{"compound": "V₃InC₂", "space_group": "No. 194", "system": "Va_{In}[0] center, 48-atom supercell, elemental reference states", "method": "PET-OMAD-S (machine-learned potential)", "defect formation energy [eV]": 1.50}
{"compound": "YZrZn₄", "space_group": "No. 216", "system": "V_{Y}[0] center, 24-atom supercell, elemental reference states", "method": "DFT-PBEsol", "defect formation energy [eV]": 2.01}